First-principles data

Q: What does HSE06 on r²SCAN geometries give for a Ga atom (bonded to 4 O; 3.82 Å from the defect) at interstitial H (charge +1; as a hydroxyl; nearest metals Zn at 2.5 Å, Zn at 2.5 Å, In at 2.7 Å, Ga at 3.0 Å and Ga at 3.0 Å) in a-InGaZnO<sub>4</sub> obtained at a quenching rate of 270 K ps⁻¹ (remark: such values missed their lab check; a learned potential made the glass)?
A: The C_Q (e²qQ/h) of ⁷¹Ga is 8.4 MHz.